Computed values

[HSE06-D3(BJ)//r²SCAN+rVV10] α-cristobalite SiO2 (101) slab, NH2 coverage 4.9 nm⁻², etch step (*O)3Si(NH2) + HF(g) + H2O(g) → (*O)2SiF(NH2) + *OH + H2O(g) (HF breaking the Si-O back bond, with H2O as the proton's relay), simulation cell of 1.63 nm² (remark: the surface is metastable, as it has a lower form): computed gap of the thin slab with its surface states (before the step) = 6.05 eV, highest occupied level of the slab (before the step, relative to vacuum) = -6.70 eV, lowest unoccupied level of the slab (before the step, relative to vacuum) = -0.64 eV, computed gap of the thin slab with its surface states (after the step, with any gaseous product gone) = 6.07 eV, highest occupied level of the slab (after the step, with any gaseous product gone, relative to vacuum) = -6.88 eV, lowest unoccupied level of the slab (after the step, with any gaseous product gone, relative to vacuum) = -0.80 eV